First-principles data

formula & system & functional & remark & binding energy Eb of the ruthenium 3d5/2 level with respect to the Fermi energy after calibration to one experimental line [eV] & ΔBE(Ru 3d5/2) vs. the substrate peak [eV] & initial-state term of ΔEB(Ru 3d5/2) relative to the substrate line [eV] & core-hole screening contribution to the Ru 3d5/2 BE shift relative to the substrate signal [eV] \\
\hline
Ru(0001)-(2×2) with 0.25 ML of O in hcp sites & surface Ru atom (bonded to H and 9 Ru, and to Al of the adsorbate; 1.2 Å below the adsorbate-free surface's top heavy atom) beside reacted AlHMe2 (split into CH4Al (on O and Ru) and CH3 (on Ru)), coverage 0.99 per nm² & r2SCAN ΔSCF on r2SCAN+rVV10 geometries & its lab check passed, but had no case like this; other products may be lower & 279.72 & -0.27 & -0.37 & 0.10 \\